clean Si(001)-2×1, with its top layer of Ge, reaction Sb (adatom) + Ge (top layer) → Sb (top layer) + Ge (adatom) (an adatom's exchange into the top layer), 2.36 nm² cell / r2SCAN+rVV10 / zero-point correction to the activation barrier -0.02 eV / zero-point correction to the reaction energy 0.00 eV
tetragonal (P42/nmc) ZrO2 with Al on 3.12% of the cation sites, Gd on 3.12% of the cation sites and compensating vacancies on 1.56% of the O sites, stress-free, one quasi-random Zr30AlGdO63 cell / DFT-PBEsol (remark: the same calculation in r2SCAN+rVV10 missed its lab check) / energy relative to the polar Pca21 phase -8.8 meV per formula unit
(NH)_S defect in isolated 1L 1T-HfS2 / DFT-HSE06 (remark: not checked against measurements) / formation energy when neutral (from N2 gas, H2 gas and α-S) 0.19 eV
PtO2_ads on platinum (111) / r2SCAN+rVV10//rev-vdW-DF2 (remark: the same calculation in rev-vdW-DF2 missed its lab check on binding energies) / harmonic free energy of adsorption at 10 Pa (200 °C) -2.33 eV / harmonic free energy of adsorption at 10 Pa (300 °C) -2.06 eV / harmonic free energy of adsorption at 10 Pa (400 °C) -1.80 eV
O_N in the TiN(001)/a-SiO2/TiN(001) stack with 1.7 excess O per nm², in the electrode's outer plane at interface 1, at a site bonded to 5 Ti, 8.6×10¹³ per cm² / DFT-PBEsol (remark: one site in one model; only its sign was checked against measurements) / shift of the electron barrier (positive if the effective work function rises) -0.02 eV
excess Ru atom in borophosphosilicate glass with B/Si = 3/14 and P/Si = 2/14, Fermi level at mid-gap / DFT-r2SCAN (remark: not checked against measurements; the glass is a bond-switching model) / most stable charge state 1 e
crystalline Cr(acac)3, molecular crystal, space group P21/c, 4 formula units per primitive cell / r2SCAN+rVV10//rev-vdW-DF2 (remark: the same calculation in rev-vdW-DF2 missed its lab check on differences between like compounds; melting and decomposition are ignored) / log10 of the vapor pressure in Pa (25 °C) -5.9 / log10 of the vapor pressure in Pa (75 °C) -2.3 / log10 of the vapor pressure in Pa (125 °C) 0.5 / log10 of the vapor pressure in Pa (175 °C) 2.6 / sublimation temperature at a vapor pressure of 1 Torr 437 K
ScSi (Cmcm), (130) surface, outer planes as cut: Si/Sc/Sc/Si at depths of 0.0/0.4/0.8/1.2 Å, axes: 4.0 × 9.9 × 3.7 Å / RPBE//rev-vdW-DF2 (remark: not checked against measurements) / work function 3.9 eV
gas-phase silylation reaction HfI4 + Si2H6 → Hf(SiH3)I3 + SiH3I / transition-state theory with Eckart tunneling on r2SCAN-D4//ωB97X-D3(BJ) (remark: not checked against measurements) / log10 of the rate constant in cm³ molecule⁻¹ s⁻¹ (100 °C, high-pressure limit) -34.9 / log10 of the rate constant in cm³ molecule⁻¹ s⁻¹ (200 °C, high-pressure limit) -30.5 / log10 of the rate constant in cm³ molecule⁻¹ s⁻¹ (300 °C, high-pressure limit) -27.7 / log10 of the rate constant in cm³ molecule⁻¹ s⁻¹ (400 °C, high-pressure limit) -25.7
InGaZnO4 in the amorphous phase, In atom (bonded to 6 O; 3.02 Å from the defect) at interstitial H (charge -1; as H on metal; nearest metals Ga at 1.6 Å, Zn at 2.0 Å, Ga at 2.8 Å, In at 3.0 Å and Ga at 3.3 Å) / DFT-r2SCAN (remark: not checked against measurements; a learned potential made the glass; usually not the lowest form at this charge; includes a lasting rearrangement of the glass; without the cell's charged background, about 0.2 eV higher per unit of positive charge; with the core hole its sign may differ) / initial-state In 1s binding-energy shift (relative to its element's mean in the defect-free film) 0.05 eV / initial-state In 1s binding-energy shift (relative to the same atom without the defect) 0.19 eV
the gas-phase reaction Ir(EtCp)(cod) → Ir(cyclo[C(CH2)CHCHCHCH])(cod) + CH3, cod: 1,5-cyclooctadiene / r2SCAN+rVV10//PBE0-D3(BJ) (remark: not checked against measurements) / reaction enthalpy at 298 K 297.4 kJ/mol
B1 LaTe, r2SCAN structure / r2SCAN + Boltzmann transport with a constant relaxation time (remark: this method missed its lab check on Hall coefficients for a constant mean free path; without dispersion, so weakly bound layers or chains may lie too far apart) / ordinary weak-field Hall coefficient at 295 K (negative if electron-like) -3.70 ×10⁻¹⁰ m³/C